Calculated properties

amorphous InGaZnO4 surface with 6.9 OH groups per nm², band of the O-H stretch of OH bonded to Ga (mixed with the O-H stretch of OH bonded to In and Zr; one mode per cell) at the reacting site after the step O-ZrCl3* + H2O → O-ZrCl2(OH)* + HCl (earlier: ZrCl4 binds at O-H and loses Cl as HCl), A_cell = 1.2 nm²
functional: rev-vdW-DF2
remark: one small patch, and a learned potential made the glass; other bonds also changed, which the equation doesn't show; the product may have lower forms
average length of the stretching bonds: 0.972 Å

α-cristobalite SiO2(101) with 4.9 single silanols per nm², band of the Ge-O stretch of O bonded to Ge and Hf (mixed with the Hf-O stretch of O bonded to Ge and Hf; one mode per cell) at the reacting site after the step Ge-O-H* + HfCl4 → Ge-O-HfCl3* + HCl (earlier: GeCl4 binds at O-H and loses Cl as HCl, then H2O replaces the grafted group's Cl with OH, releasing HCl (three times)), 1.6 nm² cell
functional: r²SCAN+rVV10
remark: the product may have lower forms
average length of the stretching bonds: 1.746 Å
Cartesian harmonic force constant k coupling the two atoms along their bond: 21.6 eV/Å²
share of the assigned vibration in the band: 48 %

bare silicon (001) surface with a 2×1 reconstruction, band of the Si-Cl stretch of Cl bonded to Si (one mode per cell) at the reacting site after the step SiH3Cl(g) → SiH2Cl* + H* (at the two atoms of one dimer (bare Si and bare Ge)), A_cell = 2.4 nm²
functional: rev-vdW-DF2
remark: the product may have lower forms
average length of the stretching bonds: 2.090 Å

β-Si3N4(0001) with 6.0 NH2 and 6.0 NH per nm², band of the C-C stretch of CH bonded to two C and Ru (mixed with the bend of CH bonded to two C and Ru; the higher in wavenumber of 2 such; one mode per cell) at the reacting site after the step Ru(chd)(CO)3 → Ru(chd)(CO)2* + CO (chd = 1,3-cyclohexadiene), 1.5 nm² cell
functional: rev-vdW-DF2
remark: the product may have lower forms
average length of the stretching bonds: 1.429 Å

clean (110) surface of molybdenum, band of the C-H stretch of CH bonded to two C and Mo (one mode per cell) at the reacting site before the step C5H5* + H* → CpH (earlier: CpH dissociates at a bond to H), A_cell = 1.1 nm²
functional: rev-vdW-DF2
average length of the stretching bonds: 1.090 Å

α-Al2O3(0001) (hydroxylated, bridging OH: 15.3 nm⁻²), band of the antisymmetric Hf-O stretch of O bonded to two Al and Hf (mixed with the skeletal bend at Al bonded to six O; one mode per cell) at the reacting site before the step O-H* + (O)2HfCl2* → (O)3HfCl* + HCl (earlier: HfCl4 binds at O-H and loses Cl as HCl, then the grafted group loses Cl as HCl to another O-H), A_cell = 1.4 nm²
functional: r²SCAN+rVV10
average length of the stretching bonds: 1.921 Å
Cartesian harmonic force constant k coupling the two atoms along their bond: 21.8 eV/Å²

bare Ru(0001), band of the symmetric W-F stretch of F bonded to Ru and W (one mode per cell) at the reacting site after the step WF6 → WF5* + F*, 1.0 nm² cell
functional: r²SCAN+rVV10
remark: the product may have lower forms
average length of the stretching bonds: 1.971 Å
Cartesian harmonic force constant k coupling the two atoms along their bond: 12.7 eV/Å²

bare W(110), band of the antisymmetric Mo-F stretch of F bonded to Mo and W (mixed with the W-F stretch of F bonded to Mo and W; 2 modes per cell) at the reacting site after the step MoF6 → MoF5* + F*, 1.1 nm² cell
functional: r²SCAN+rVV10
remark: the product may have lower forms
average length of the stretching bonds: 2.051 Å
Cartesian harmonic force constant k coupling the two atoms along their bond: 9.2 eV/Å²
share of the assigned vibration in the band: 57 %

clean (111) surface of aluminum, band of the Al-F stretch of F bonded to Al and Mo (mixed with the Mo-F stretch of F bonded to Mo; the higher in wavenumber of 2 such; one mode per cell) at the reacting site after the step MoF6 → MoF5* + F*, A_cell = 1.1 nm²
functional: rev-vdW-DF2
remark: the product may have lower forms
average length of the stretching bonds: 1.774 Å